- MgVRu2 (space group P4/mmm), (110) surface, 8.4 Å film: HISS workfunction 4.49 eV
- LaPt4CuAlGa (space group P2/m): r2SCAN DOS within ~0.4 eV of E_F 0.394 states/eV per atom, ΔE_mix vs. R-3m LaPt4CuAl2 and R-3m LaPt4CuGa2 -0.973 meV atom⁻¹
- In2AsSb (space group P4/nmm), (100) surface, 8.5 Å film: HISS (remark: doubtful) DOS within ~0.2 eV of E_F 0.276 states/eV per atom
- W2V2S7Se (space group P1): rVV10 lattice parameter along the a axis 3.233 angstrom, b 5.596 angstrom, lattice parameter c 12.75 angstrom
- Tl2Fe3S4 (space group C2/m), neutral Fe vacancy (site 1 of 2), 36-atom cell: r2SCAN average outward displacement of the defect's nearest neighbors 0.081 angstrom, max. displacement of host atoms 0.318 angstrom
- VSe2 (space group P63/mmc), free-standing 2D crystal, layer count 1: r2SCAN+D3(BJ) energy of cleavage 0.46 J m-2
- ordered Sn0.0625Si0.4375Ge0.5 (space group P3m1): PBE0 calculated widest band gap in the vicinity of the Fermi level 1.412 eV, calculated E_gap (HOMO-LUMO) 1.412 eV
- SrTeH6 (space group C2/m): r2SCAN (remark: doubtful) direction-averaged hole mass m_h (harmonic mean) 0.610 m0